{"formula": "ruthenium monosilicide (RuSi)", "sg": "Pm3̄m, No. 221", "case": "Pt solute, rich limits from the elemental reference phases or the onset of spontaneous vacancy formation, neglecting secondary compound phases", "xc": "PBEsol on r2SCAN geometries", "remark": "the same calculation in r2SCAN missed its lab check; may not be converged with the cell's size; this route is in doubt", "Ru-rich equilibrium activation enthalpy of diffusion via V_Ru, with its most stable site as the zero of energy [eV]": 5.15, "equilibrium Ea for Ru-vacancy-assisted diffusion from the ground-state site, Si-rich [eV]": 4.23}
{"formula": "Al₃Ru₂", "sg": "I4/mmm, No. 139", "case": "Cr solute, rich limits from the elemental reference phases or the onset of spontaneous vacancy formation, neglecting secondary compound phases", "xc": "r2SCAN", "remark": "this method missed its lab check; this route is in doubt", "Ru-rich equilibrium activation enthalpy of diffusion via V_Ru, with its most stable site as the zero of energy [eV]": 6.74, "equilibrium Ea for Al-vacancy-assisted diffusion from the ground-state site, Ru-rich [eV]": 2.87, "equilibrium Ea for Ru-vacancy-assisted diffusion from the ground-state site, Al-rich [eV]": 3.80, "Al-rich equilibrium activation enthalpy of diffusion via V_Al, with its most stable site as the zero of energy [eV]": 6.31}